Computed values

scalar-relativistic ωB97M-V run on pair of neutral Br and Cs atoms in vacuum, pair energy minus the sum of the isolated-atom energies, lowest state found (remark: not checked against measurements) finished: interaction energy at a separation of 0.3 Å = 11142.7 eV, interaction energy at a separation of 0.35 Å = 7603.1 eV, interaction energy at a separation of 0.4 Å = 5241.8 eV, interaction energy at a separation of 0.45 Å = 3713.6 eV, interaction energy at a separation of 0.5 Å = 2728.5 eV, interaction energy at a separation of 0.6 Å = 1583.5 eV
scalar-relativistic PBE0 run on isolated neutral Hf–Hf atom pair, pair energy minus the sum of the isolated-atom energies, lowest state found (remark: not checked against measurements; lacks spin-orbit coupling, which matters here) finished: interaction energy at a separation of 1.8 Å = 3.597 eV, interaction energy at a separation of 2 Å = -0.286 eV, interaction energy at a separation of 2.2 Å = -1.892 eV
scalar-relativistic r2SCAN run on pair of neutral He and Sb atoms in vacuum, pair energy minus the sum of the isolated-atom energies, lowest state found (remark: not checked against measurements) finished: interaction energy at a separation of 0.35 Å = 615.6 eV, interaction energy at a separation of 0.4 Å = 437.4 eV, interaction energy at a separation of 0.45 Å = 320.3 eV, interaction energy at a separation of 0.5 Å = 241.3 eV, interaction energy at a separation of 0.6 Å = 145.7 eV, interaction energy at a separation of 0.7 Å = 91.74 eV
scalar-relativistic ωB97M-V run on pair of neutral S and Lu atoms in vacuum, pair energy minus the sum of the isolated-atom energies, lowest state found (remark: not checked against measurements) finished: interaction energy at a separation of 2 Å = -4.147 eV
scalar-relativistic r2SCAN run on pair of neutral V and Hg atoms in vacuum, pair energy minus the sum of the isolated-atom energies, lowest state found (remark: not checked against measurements; r2SCAN's free V atom has a configuration that isn't the lowest in CCSD(T)) finished: interaction energy at a separation of 1 Å = 170.7 eV, interaction energy at a separation of 1.1 Å = 110.7 eV, interaction energy at a separation of 1.2 Å = 73.15 eV, interaction energy at a separation of 1.3 Å = 48.97 eV, interaction energy at a separation of 1.4 Å = 32.90 eV, interaction energy at a separation of 1.5 Å = 22.09 eV
scalar-relativistic r2SCAN run on pair of neutral P and Ba atoms in vacuum, pair energy minus the sum of the isolated-atom energies, lowest state found (remark: not checked against measurements) finished: interaction energy at a separation of 1.2 Å = 75.68 eV, interaction energy at a separation of 1.3 Å = 50.99 eV, interaction energy at a separation of 1.4 Å = 33.52 eV, interaction energy at a separation of 1.5 Å = 21.69 eV, interaction energy at a separation of 1.6 Å = 13.78 eV, interaction energy at a separation of 1.8 Å = 4.656 eV
scalar-relativistic CCSD(T) run on pair of neutral Be and W atoms in vacuum, pair energy minus the sum of the isolated-atom energies, lowest state found (remark: not checked against measurements; lacks spin-orbit coupling, which matters here) finished: interaction energy at a separation of 0.7 Å = 158.4 eV, interaction energy at a separation of 0.8 Å = 96.02 eV, interaction energy at a separation of 0.9 Å = 58.69 eV, interaction energy at a separation of 1 Å = 36.43 eV, interaction energy at a separation of 1.1 Å = 23.10 eV, interaction energy at a separation of 1.2 Å = 15.31 eV
scalar-relativistic ωB97M-V run on pair of neutral Lu and Au atoms in vacuum, pair energy minus the sum of the isolated-atom energies, lowest state found (remark: not checked against measurements) finished: interaction energy at a separation of 0.45 Å = 7437.1 eV, interaction energy at a separation of 0.5 Å = 5232.7 eV, interaction energy at a separation of 0.6 Å = 2648.7 eV, interaction energy at a separation of 0.7 Å = 1443.5 eV, interaction energy at a separation of 0.8 Å = 822.4 eV, interaction energy at a separation of 0.9 Å = 482.7 eV
scalar-relativistic LDA run on pair of neutral Sr and Rh atoms in vacuum, pair energy minus the sum of the isolated-atom energies, lowest state found (remark: not checked against measurements) finished: interaction energy at a separation of 1.3 Å = 39.64 eV, interaction energy at a separation of 1.4 Å = 22.53 eV, interaction energy at a separation of 1.5 Å = 11.73 eV, interaction energy at a separation of 1.6 Å = 4.992 eV, interaction energy at a separation of 1.8 Å = -1.500 eV, interaction energy at a separation of 2 Å = -3.442 eV
scalar-relativistic LDA run on an isolated pair of neutral Ta and Pt atoms, lowest electronic state found, relative to the separate atoms (remark: not checked against measurements) finished: interaction energy at a separation of 1 Å = 285.2 eV
scalar-relativistic LDA run on pair of neutral Be and Rb atoms in vacuum, pair energy minus the sum of the isolated-atom energies, lowest state found (remark: not checked against measurements) finished: interaction energy at a separation of 2.4 Å = 0.676 eV, interaction energy at a separation of 2.6 Å = 0.235 eV, interaction energy at a separation of 2.8 Å = -0.110 eV, interaction energy at a separation of 3 Å = -0.301 eV
scalar-relativistic ωB97M-V run on pair of neutral Tc and Pd atoms in vacuum, pair energy minus the sum of the isolated-atom energies, lowest state found (remark: not checked against measurements) finished: interaction energy at a separation of 0.7 Å = 951.8 eV, interaction energy at a separation of 0.8 Å = 550.8 eV, interaction energy at a separation of 0.9 Å = 323.7 eV, interaction energy at a separation of 1 Å = 195.2 eV, interaction energy at a separation of 1.1 Å = 119.4 eV, interaction energy at a separation of 1.2 Å = 73.38 eV
scalar-relativistic ωB97M-V run on pair of neutral S and Ta atoms in vacuum, pair energy minus the sum of the isolated-atom energies, lowest state found (remark: not checked against measurements; lacks spin-orbit coupling, which matters here) finished: interaction energy at a separation of 0.9 Å = 198.3 eV, interaction energy at a separation of 1 Å = 124.6 eV, interaction energy at a separation of 1.1 Å = 79.05 eV, interaction energy at a separation of 1.2 Å = 50.19 eV, interaction energy at a separation of 1.3 Å = 31.37 eV, interaction energy at a separation of 1.4 Å = 17.96 eV
scalar-relativistic ωB97M-V run on pair of neutral Fe and Ir atoms in vacuum, pair energy minus the sum of the isolated-atom energies, lowest state found (remark: not checked against measurements; lacks spin-orbit coupling, which matters here) finished: interaction energy at a separation of 1 Å = 138.5 eV, interaction energy at a separation of 1.1 Å = 81.84 eV, interaction energy at a separation of 1.2 Å = 47.99 eV, interaction energy at a separation of 1.3 Å = 27.93 eV, interaction energy at a separation of 1.4 Å = 16.18 eV, interaction energy at a separation of 1.5 Å = 9.421 eV
scalar-relativistic Hartree-Fock run on pair of neutral V and Cs atoms in vacuum, pair energy minus the sum of the isolated-atom energies, lowest state found (remark: not checked against measurements) finished: interaction energy at a separation of 0.7 Å = 659.8 eV, interaction energy at a separation of 0.8 Å = 421.7 eV, interaction energy at a separation of 0.9 Å = 281.4 eV, interaction energy at a separation of 1 Å = 188.6 eV, interaction energy at a separation of 1.1 Å = 126.1 eV, interaction energy at a separation of 1.2 Å = 86.11 eV
scalar-relativistic ωB97M-V run on an isolated pair of neutral Te and Hg atoms, lowest electronic state found, relative to the separate atoms (remark: not checked against measurements) finished: interaction energy at a separation of 2.6 Å = -0.117 eV